DFT results

AFQMC on cohesion (against r2SCAN+rVV10) gives α-TeO$_{2}$ [#92] a cohesive energy correction ΔE$_{coh}$ from AFQMC of -0.19 eV atom⁻¹.

r2SCAN+rVV10 gives In$_{2}$Sn$_{2}$O$_{5}$ [#12] a ΔE$_{f}$ of -1.36 eV atom⁻¹.